HISS run on α-quartz SiO2 [P3221], interstitial Pt, net spin 1 μB at charge -1 and 0 μB at charge -2, in a metastable form at charge -1 (remark: one charge is never the lowest (negative U); such barriers missed their lab check, and real ones can be far lower) finished: classical barrier to electron trapping by the defect in charge state -1, from configuration-coordinate curves = 2.15 eV, nonradiative electron capture barrier in the Marcus approximation, charge state -1 before capture = 1.73 eV
r2SCAN run on diamond cubic Si, vacancy-Li pair (V(Si)–Li(i)), total spin moment of 2 μB in the +1 charge state and 3 μB in the 0 charge state (remark: the spin is unsure; such barriers missed their lab check, and real ones can be far lower) finished: classical h⁺ capture barrier (CCD curve crossing, q_initial = 0) = 0.04 eV
r2SCAN run on zinc-blende ZnS [F-43m], Sn on Zn's site, net spin 0 μB at charge +2 and 1 μB at charge +1 (remark: from an extrapolated curve; such barriers missed their lab check, and real ones can be far lower) finished: classical barrier to electron trapping by the defect in charge state +2, from configuration-coordinate curves = 0.43 eV
DD-r2SCAN run on wurtzite AlN, C-on-N substitution (CN), total spin moment of 1 μB in the 0 charge state and 0 μB in the -1 charge state (remark: this level is far from its measurements; from an extrapolated curve; such barriers missed their lab check, and real ones can be far lower) finished: classical h⁺ capture barrier (CCD curve crossing, q_initial = -1) = 0.75 eV
HISS run on 4H-SiC, Hg-on-Si substitution (HgSi), Si(h) site, total magnetization 3 μ_B (q = +1) and 2 μ_B (q = 0) (remark: such barriers missed their lab check, and real ones can be far lower) finished: classical h⁺ capture barrier (CCD curve crossing, q_initial = 0) = 0.24 eV, Marcus barrier for hole capture in charge state 0 = 0.19 eV
HSE06 run on monoclinic HfO2 [P21/c], interstitial Ag, net spin 1 μB at charge 0 and 0 μB at charge -1 (remark: one charge is never the lowest (negative U); one vibration describes it poorly; such barriers missed their lab check, and real ones can be far lower) finished: classical barrier to electron trapping by the defect in charge state 0, from configuration-coordinate curves = 0.00 eV, nonradiative electron capture barrier in the Marcus approximation, charge state 0 before capture = 0.00 eV
DD-r2SCAN run on zincblende SiGe, S-on-Si substitution (SSi), chemically ordered alloy, total spin moment of 0 μ_B in the +2 charge state and 1 μ_B in the +1 charge state (remark: such barriers missed their lab check, and real ones can be far lower) finished: classical h⁺ capture barrier (CCD curve crossing, q_initial = +1) = 0.76 eV, Marcus barrier for hole capture in charge state +1 = 0.72 eV
HISS run on diamond-cubic Ge [Fd-3m], substitutional Cr atom (CrGe), total spin moment of 3 μB in the -1 charge state and 4 μB in the -2 charge state (remark: the carrier changes its orbital on the way; this level is far from its measurements; from an extrapolated curve; such barriers missed their lab check, and real ones can be far lower) finished: classical h⁺ capture barrier (CCD curve crossing, q_initial = -2) = 1.07 eV
r2SCAN run on wurtzite GaN, interstitial H atom (H(i)), total spin moment of 1 μB in the 0 charge state and 0 μB in the -1 charge state (remark: one charge is never the lowest (negative U); such barriers missed their lab check, and real ones can be far lower) finished: classical barrier to electron trapping by the defect in charge state 0, from configuration-coordinate curves = 0.00 eV, nonradiative electron capture barrier in the Marcus approximation, charge state 0 before capture = 0.00 eV, Marcus barrier for hole capture in charge state -1 = 0.12 eV
HISS run on monoclinic Ga2O3, vacancy-H pair (V(O)–H(i)), 3-fold Ga-coordinated O site, mean distance 1.91 Å, total magnetic moment 0 μB for q = +3 and 1 μB for q = +2, metastable configuration for q = +3 (remark: it has rearranged away from the named sites; one charge is never the lowest (negative U); the pair isn't bound at some charges; one vibration describes it poorly; the host also self-traps holes; such barriers missed their lab check, and real ones can be far lower) finished: classical h⁺ capture barrier (CCD curve crossing, q_initial = +2) = 0.35 eV
HISS run on beta-Si3N4 [P63/m], vacancy of N next to a vacancy of Si, on the N site with 3 Si neighbours at a mean 1.73 Å, net spin 2 μB at charge +1 and 1 μB at charge 0 (remark: the carrier changes its orbital on the way; from an extrapolated curve; such barriers missed their lab check, and real ones can be far lower) finished: classical h⁺ capture barrier (CCD curve crossing, q_initial = 0) = 0.06 eV
DD-r2SCAN run on zincblende GaAs, As-site vacancy (VAs), total spin moment of 1 μB in the 0 charge state and 0 μB in the -1 charge state (remark: one charge is never the lowest (negative U); one vibration describes it poorly; such barriers missed their lab check, and real ones can be far lower) finished: classical barrier to electron trapping by the defect in charge state 0, from configuration-coordinate curves = 0.01 eV
r2SCAN run on alpha-Al2O3 [R-3c], Rh on Al's site, net spin 1 μB at charge -3 and 0 μB at charge -4 (remark: one charge is never the lowest (negative U); an unsure charge correction; such barriers missed their lab check, and real ones can be far lower) finished: classical barrier to electron trapping by the defect in charge state -3, from configuration-coordinate curves = 0.19 eV, nonradiative electron capture barrier in the Marcus approximation, charge state -3 before capture = 0.16 eV
r2SCAN run on InGaZnO4 [P2/m], vanadium (V, which isn't a vacancy) on Ga's site, with its cations ordered, net spin 1 μB at charge +1 and 2 μB at charge 0 (remark: the carrier changes its orbital on the way; one charge would lose its carrier to a band; from an extrapolated curve; such barriers missed their lab check, and real ones can be far lower) finished: classical barrier to electron trapping by the defect in charge state +1, from configuration-coordinate curves = 0.32 eV, nonradiative electron capture barrier in the Marcus approximation, charge state +1 before capture = 0.31 eV, Marcus barrier for hole capture in charge state 0 = 0.25 eV
DD-r2SCAN run on m-ZrO2, Mo-on-Zr substitution (MoZr), total spin moment of 2 μB in the 0 charge state and 3 μB in the -1 charge state (remark: from an extrapolated curve; such barriers missed their lab check, and real ones can be far lower) finished: classical barrier to electron trapping by the defect in charge state 0, from configuration-coordinate curves = 0.04 eV
HISS run on hafnon (HfSiO4), P-on-Si substitution (PSi), total spin moment of 0 μB in the -1 charge state and 1 μB in the -2 charge state (remark: it has rearranged away from the named sites; one charge is never the lowest (negative U); the carrier changes its orbital on the way; from an extrapolated curve; such barriers missed their lab check, and real ones can be far lower) finished: classical barrier to electron trapping by the defect in charge state -1, from configuration-coordinate curves = 0.67 eV, nonradiative electron capture barrier in the Marcus approximation, charge state -1 before capture = 0.61 eV